DFT results

Q: What does r2SCAN give for substitutional Pb on the Sc site in thortveitite (scandium pyrosilicate) [No. 12] (1 in 6)?
A: The unit cell dimension a is 6.617 Å, the cell length b is 8.596 Å, the length of lattice vector c is 4.694 Å, the ⟨d⟩ from the doped site to its 6 NNs is 2.376 Å and the volumetric strain based on volume per atom is 2.460 %.

Q: What does optB88-vdW give for a neutral Al vacancy (next to 8 Al, 2 Nb and 2 W) in NbWAl6 [C2/m] (24-atom cell, from the pure elements) (remark: doubtful: it includes the strain energy of another functional's geometry)?
A: The energy of formation is 0.5 eV.

Q: What does PBEsol give for CdIn7P4As3Sb [P1] (far pair) (remark: doubtful: the cells may differ in a second way, such as a distortion that only some of them made, so their differences needn't come from the stated change)?
A: The pair association energy (negative favors association) is 0.303 eV.

Task: estimate the PBEsol result for a neutral P vacancy in Ga6P2As3Sb [Pmm2] (24-atom cell) (remark: doubtful).
Answer: total spin moment m_s of the cell 0.214 Bohr magnetons and maximum spin magnetic moment on a single atom 0.039 Bohr magnetons

Q: What does PBEsol give for AlGaMgS3Se [No. 1]?
A: The average electron effective mass is 0.27 m0.

Q: What does HSE06 give for neutral Al on the P site (site 3 of 4) in ordered In0.875Al0.125P0.5As0.5 [No. 6] (32-atom cell)?
A: The theoretical E_LUMO − E_HOMO is 0.000 eV.

Q: What does WC give for neutral Ti on the Ge site in VTi2Ge2 [No. 127] (30-atom cell)?
A: The N(E) within ~0.4 eV of E_F is 0.758 states/eV per atom.

Task: estimate the r2SCAN result for CoY2LaSr [No. 123].
Answer: unit cell dimension a 5.548 Å and length of lattice vector c 5.350 Å

Q: What does r2SCAN give for a neutral Sn self-interstitial in SnNb5Ge2 [No. 69] (32-atom cell)?
A: The maximum change in position of a host atom is 1.440 Å.

Q: What does PET-OMAD-S (machine-learned potential) give for Pt3Zn2Si [No. 166]?
A: The G_H is 56.73 GPa, the Hill-averaged Young's modulus is 154.2 GPa, the elastic constant C11 is 282.5 GPa, the elastic constant C12 is 129.7 GPa, the elastic constant C13 is 122.8 GPa and the elastic constant C33 is 323.6 GPa.

Task: estimate the AM05 result for substitutional Te on the As site in chalcopyrite cadmium germanium diarsenide (1 in 16) (remark: doubtful: it includes the strain energy of another functional's geometry).
Answer: substitutional energy 0.4 eV

Task: estimate the r2SCAN result for ordered Ga0.25Al0.75P0.25Sb0.75 [No. 38].
Answer: enthalpy of formation -0.3 eV atom⁻¹

Q: What does PBEsol give for Ag3Cu2 [I4/mmm]?
A: The enthalpy of formation is 0.1 eV atom⁻¹.

Task: estimate the PBEsol result for a (001) thin film of zirconium(IV) oxide (ZrO2) (about 8 Å thick, with Se for the outermost O).
Answer: conduction band minimum below the vacuum level 5.1 eV

Task: estimate the r2SCAN result for Pd4Ti(001) surface [No. 87] (3.8 Å film).
Answer: N(E) within ~0.2 eV of E_F 0.844 states/eV per atom

Task: estimate the BEEF-vdW result for neutral vanadium on the Mo site (site 2 of 3) in Mo6VTa [No. 123] (32-atom cell, from the pure elements) (remark: doubtful: it includes the strain energy of another functional's geometry).
Answer: energy of formation -0.1 eV

Task: estimate the r2SCAN result for Zn2Ni2Ge(10-10) surface [No. 164] (10.2 Å film).
Answer: N(E) within ~0.2 eV of E_F 0.409 states/eV per atom

Q: What does PBEsol give for SnAgMg(110) surface [No. 139] (4.5 Å film)?
A: The vacuum work function is 4.1 eV.

Task: estimate the HSE12s result for a (0001) film of MoRu2 (about 13 Å thick, with Co for the outermost Ru).
Answer: N(E) within ~0.2 eV of E_F 0.575 states/eV per atom, spin polarization near the Fermi level 8.47 % and maximum spin magnetic moment on a single atom 2.472 Bohr magnetons

Q: What does r²SCAN+rVV10 give for Cr substituting for V in tetragonal scheelite BiVO4 [I41/a] (1 in 4)?
A: The total spin moment m_s of the cell is 1 Bohr magnetons and the maximum spin magnetic moment on a single atom is 0.816 Bohr magnetons.

Q: What does HSE06 give for a neutral Ba vacancy (9-fold site) in Ba5Al5P [P-6m2] (44-atom cell)?
A: The N(E) within ~0.4 eV of E_F is 0.235 states/eV per atom.

Q: What does r²SCAN+D3(BJ) give for substitutional P on the S site (site 2 of 3) in Sc6SeS5 [No. 12] (1 in 20)?
A: The N(E) within ~0.4 eV of E_F is 0.494 states/eV per atom.

Q: What does r²SCAN+D3(BJ)-ATM give for neutral Mg on the Cu site (next to 4 Cu, 4 Mg and 4 Pd) in Cu3Pd3Mg2 [No. 47] (32-atom cell)?
A: The N(E) within ~0.4 eV of E_F is 0.223 states/eV per atom.

Task: estimate the r2SCAN result for PbIn7O12 [No. 2] (far pair) (remark: doubtful).
Answer: pair association energy (negative favors association) -0.429 eV